## Ruddlesden-Popper ZrSr<sub>2</sub>O<sub>4</sub>
r2SCAN0 results
calculated minimum vertical gap between the valence and conduction bands: 6.16 eV
theoretical density: 5.14 g/cm^3
decomposition energy (negative if stable): 34 meV/atom

## SnBe<sub>3</sub>Cu<sub>4</sub> [P4/nmm]
r2SCAN+rVV10 results
shear modulus G: 30 GPa
E: 82 GPa

## HgCd2Te2Se [Cmc21]
derived from HSE06, and from the study of doping limits (r2SCAN+rVV10, against HSE06's band edges) results
width of the Fermi-level window between the doping limits: 1.54 eV

## SnPtLu [P-62m]
PBEsol results
volume: 20.4 A^3/atom

## Nb3Ir [Pm-3n]
r2SCAN results
calculated energy band gap: 0.00 eV
experimental value: band gap = 0 eV (A15, a metal, no gap)

## AlScCa<sub>2</sub>O<sub>5</sub> [Ima2]
r2SCAN results
net spin moment: 0.00 Bohr magnetons per atom

## Y2ReO6 [P42/mnm]
r2SCAN results
volume: 13.5 A^3/atom

## germanium [P4<sub>3</sub>2<sub>1</sub>2]
r2SCAN results
theoretical density: 5.77 g/cm^3
decomposition energy (negative if stable): 177 meV/atom
atomization energy per atom: 3.70 eV per atom
experimental value: density = 5.88 g/cm³ (γ, tP12, metastable, decompressed from high pressure); Ge (diamond structure, Fd-3m): cohesive energy = 3.85 eV per atom (single crystal)

## Au<sub>4</sub>K<sub>3</sub>Te<sub>4</sub> [Pbam]
r2SCAN results
theoretical density: 6.83 g/cm^3
decomposition energy (negative if stable): 44 meV/atom
atomization energy per atom: 2.91 eV per atom
electronic DOS g(E<sub>F</sub>): 0.15 per eV per atom

## zirconium pyroarsenate [P2<sub>1</sub>/c]
r2SCAN results
net spin moment: 0.00 Bohr magnetons per atom

## MnCdTe<sub>2</sub> [P-4m2]
r2SCAN+rVV10 results
enthalpy of formation: -0.53 eV per atom

## GaPt<sub>2</sub>Er [P6<sub>3</sub>/mmc], (10-16) face
r2SCAN results
surface energy per unit area: 1.47 J m⁻²